DFT results

Task: estimate the DFT (r2SCAN) result for Ni2IrZn4 (I4/mmm).
Answer: unscreened plasma energy of free electrons 4.95 eV, least unscreened plasma energy over polarisations 4.04 eV, lowest plasmon 13.50 eV, plasmonic quality −ε1/ε2 at 633 nm 0.16, sunlight absorbed by an opaque piece 41 % and daylight through a 10 nm film 27 %

Q: What does DFT (r2SCAN) give for Ca3Ir3Zn (Cmcm)?
A: The unscreened plasma energy of free electrons is 2.97 eV, the least unscreened plasma energy over polarisations is 2.88 eV, the lowest plasmon is 11.79 eV, the sunlight absorbed by an opaque piece is 50 %, the daylight through a 10 nm film is 27 % and the width of hyperbolic range is 0.00 eV.

Task: estimate the DFT (r2SCAN) result for Ba₂Ni₃As₄ (barium nickel arsenide) (Fmmm).
Answer: unscreened plasma energy of free electrons 2.33 eV, least unscreened plasma energy over polarisations 0.50 eV, lowest plasmon 0.81 eV, width of clear window above plasmon 0.00 eV, sunlight absorbed by an opaque piece 60 % and daylight through a 10 nm film 31 %

Q: What does DFT (r2SCAN) give for PtCu₆Ag intermetallic (P4/mmm)?
A: The unscreened plasma energy of free electrons is 6.24 eV, the plasmonic quality −ε1/ε2 at 633 nm is 0.93, the sunlight absorbed by an opaque piece is 27 %, the daylight through a 10 nm film is 32 %, the width of hyperbolic range is 0.00 eV and the mean interband ε2 from 800 to 2500 nm is 44.

Task: estimate the DFT (r2SCAN) result for Sm₂Pd₂Pb intermetallic (P4/mbm).
Answer: unscreened plasma energy of free electrons 4.02 eV, least unscreened plasma energy over polarisations 3.45 eV, lowest plasmon 10.67 eV, sunlight absorbed by an opaque piece 43 %, daylight through a 10 nm film 28 % and width of hyperbolic range 0.00 eV

Task: estimate the DFT (r2SCAN) result for Sc₄Pt₂ZnGa intermetallic (R3̄m).
Answer: unscreened plasma energy of free electrons 4.39 eV, lowest plasmon 13.46 eV, plasmonic quality −ε1/ε2 at 633 nm 0.01, sunlight absorbed by an opaque piece 45 %, daylight through a 10 nm film 50 % and width of hyperbolic range 0.00 eV

Task: estimate the DFT (r2SCAN) result for YbGa2H2 (P-3m1).
Answer: unscreened plasma energy of free electrons 2.12 eV, least unscreened plasma energy over polarisations 1.97 eV, lowest plasmon 14.46 eV, sunlight absorbed by an opaque piece 56 %, daylight through a 10 nm film 28 % and width of hyperbolic range 0.00 eV

Q: What does DFT (r2SCAN) give for Ca₂PtZn₅ intermetallic (Cmcm)?
A: The unscreened plasma energy of free electrons is 4.28 eV, the least unscreened plasma energy over polarisations is 3.85 eV, the lowest plasmon is 10.72 eV, the plasmonic quality −ε1/ε2 at 633 nm is 0.88, the sunlight absorbed by an opaque piece is 27 % and the daylight through a 10 nm film is 28 %.